Simulation summary

At the r²SCAN, with independent particles level, BaTlPb2 [#123] shows a film k at 365 nm of 2.52 and a 365 nm refractive index (RI) of the film of 0.76.